C14H10O6U [C2/m]
functional: r²SCAN+rVV10
formation energy: -0.61 eV/atom

K(NH3)2S [C2/c, #15]
functional: r²SCAN+rVV10
formation energy: -0.47 eV/atom

Ca2Ag2IrO6 [C2/m, #12]
functional: r²SCAN
formation energy: -1.50 eV/atom

LaAc(AsO4)2 [I-4m2, #119]
functional: r²SCAN
formation energy: -2.59 eV/atom

HfZr2Ni4As4 [Pm]
functional: r²SCAN
formation energy: -0.83 eV/atom

RuIr2Te6 [C2/m, #12]
functional: r²SCAN
formation energy: -0.35 eV/atom

Ta3Be2B4 [C2/m, #12]
functional: r²SCAN
formation energy: -0.74 eV/atom

Ca6Ag2In [Immm, #71]
functional: r²SCAN
formation energy: -0.30 eV/atom

ordered CuTe0.25S0.75 [Pmn21, #31]
functional: r²SCAN
formation energy: -0.21 eV/atom

Ti5MnRh6 [P2/m, #10]
functional: r²SCAN
formation energy: -0.78 eV/atom

Cs2CaMgAs2 [P-4m2, #115]
functional: r²SCAN+rVV10
formation energy: -0.95 eV/atom

TaNiPt4 [Cmmm, #65]
functional: r²SCAN
formation energy: -0.56 eV/atom

K2UBr4Cl2 [C2/m, #12]
functional: r²SCAN+U
formation energy: -1.95 eV/atom

uranyl bromide [Pnma, #62]
functional: r²SCAN
formation energy: -2.38 eV/atom
measured: UO2Br2 (phase not stated): formation enthalpy -1137.4 kJ/mol (298.15 K, solution calorimetry)

LaPt3Ga6 [P21/m, #11]
functional: r²SCAN
formation energy: -0.77 eV/atom

SrAlPuO6 [P-31c, #163]
functional: r²SCAN
formation energy: -2.82 eV/atom

Y3Pt4Si4 [Immm, #71]
functional: r²SCAN
formation energy: -1.17 eV/atom

Ti2Rh3Zn [P4/mmm, #123]
functional: r²SCAN
formation energy: -0.81 eV/atom

Cu2Au12Zn5 [C2/m, #12]
functional: r²SCAN
formation energy: -0.11 eV/atom

Co4B2S6O25 [P-1, #2]
functional: r²SCAN+U
formation energy: -1.66 eV/atom

Rb3PaU3S8 [R-3m, #166]
functional: r²SCAN+rVV10
formation energy: -1.78 eV/atom

Zn7Al2 [P-31m, #162]
functional: r²SCAN
formation energy: 0.03 eV/atom

platinum hexafluoride [Pnma, #62]
functional: r²SCAN+rVV10
formation energy: -1.25 eV/atom

Tl2PbSnF6 [P1, #1]
functional: r²SCAN
formation energy: -2.24 eV/atom